First-principles data

GGA-PBEsol predicts that a (010)-oriented surface of AcLaS4 (actinium lanthanum sulfide) (space group Cm) (7.7 Å film) has an E_vac − E_CBM of 2.95 eV.
r²SCAN gives a (001)-oriented surface of SrLa2SnO6 (strontium lanthanum tin oxide) (space group P2_1/c) (6.0 Å film) an E_vac − E_CBM of 2.63 eV.
r²SCAN+rVV10 predicts that the (110) surface of SrHOI (space group Pnma) (9.2 Å film) has an E_vac − E_CBM of 2.13 eV.
GGA-PBEsol predicts that a (010)-oriented surface of AgGaO2 (silver gallium oxide) (space group Pna2_1) (3.5 Å film) has an E_vac − E_CBM of 4.83 eV.
HSE predicts that a (010)-oriented surface of Bi2AgSe3Cl (space group P2_1/m) (10.2 Å film) has an E_vac − E_CBM of 3.86 eV.
r²SCAN+D4 predicts that a (100)-oriented surface of K4AgCl5 (potassium silver chloride) (space group I4) (14.3 Å film) has an E_vac − E_CBM of 1.85 eV.
r²SCAN+D3(BJ) predicts that a 2D form of ZrSeTe (space group Cm) (1 layer) has an E_vac − E_CBM of 4.95 eV.
r²SCAN predicts that the (101) surface of Ge2Si (space group I41/amd) (7.7 Å film, hydrogen-capped) has an E_vac − E_CBM of 3.17 eV.
r²SCAN gives a (11-20)-oriented surface of LiRaFeF6 (lithium radium iron fluoride) (space group P312) (10.6 Å film) an E_vac − E_CBM of 5.06 eV.
HSEsol gives a (11-20)-oriented surface of Al3GaBAs5 (space group R3m) (3.9 Å film) an E_vac − E_CBM of 3.67 eV.
rVV10 gives a 2D form of AuHS (space group Aem2) (2 layers) an E_vac − E_CBM of 3.04 eV.
r²SCAN predicts that a 2D form of YFBr2 (space group Immm) (2 layers) has an E_vac − E_CBM of 3.58 eV.